Calculated properties

compound & symmetry & case & method & remark & result \\
\hline
β-Si3N4(0001) with surface group densities of 6.0 nm⁻² (OH) and 6.0 nm⁻² (NH) & - & trimethoxy(propyl)silane adsorbed, surface cell area 1.50 nm² & ωB97M-V//r2SCAN+rVV10 & not checked against measurements; the slab has a lower form & molecular adsorption energy (negative if bound) -1.13 eV \\
amorphous In-Ga-Zn oxide (In:Ga:Zn = 5:1:6) & - & In atom (bonded to 6 O; 3.88 Å from the defect) at an O vacancy holding one H (charge +1; as H on metal; the missing O was bonded to 1 In, 1 Ga and 1 Zn; nearest metals Zn at 1.8 Å, Ga at 2.0 Å, In at 2.7 Å, Zn at 3.3 Å and Zn at 3.4 Å) & LAK on r2SCAN geometries & such values missed their lab check, which had only other elements; a learned potential made the glass & quadrupole coupling C_Q of ¹¹⁵In 102 MHz \\
zinc blende Si0.5Ge0.5 & - & B_i center, ordered alloy, total magnetic moment 0 μB for q = +1 and 1 μB for q = 0, metastable configuration for q = +1 & DD-r2SCAN & one charge is never the lowest (negative U); such values missed their lab check & vertical emission energy if radiative (electron capture at charge +1) 0.47 eV; vertical photoionization energy (electron release from charge 0) 0.78 eV; vertical emission energy if radiative (hole capture at charge 0) 0.32 eV; vertical photoionization energy (hole release from charge +1) 0.63 eV \\
GeAsSe & Pnna & F on Se's site, with the pure elements as reservoirs & HSE06 & not checked against measurements & formation energy with Fermi level in mid gap -1.41 eV; most stable charge with Fermi level in mid gap 1 e; formation energy with Fermi level at valence band top (charge +1) -2.57 eV; formation energy with Fermi level at valence band top (charge 0) -1.32 eV; formation energy with Fermi level at valence band top (charge -1) 0.04 eV \\